A-type Sc₂O₃, (0001) facet, 5.5 Å film; hybrid DFT (HSE06); ionization potential (IP): 8.11 eV
ZnSnO3 (C2/m), (001) surface, 22.9 Å film; PBE0+D3(BJ); ionization potential (IP): 9.17 eV
LiMgN, (101) film, about 12 Å thick, with Cu for the outermost Li; hybrid DFT (HSE06); ionization potential (IP): 4.23 eV
tungsten molybdenum selenide WMoSe₄ (Pmmn), ultrathin sheet, 1 layer; HSE06@PBE; ionization potential (IP): 5.33 eV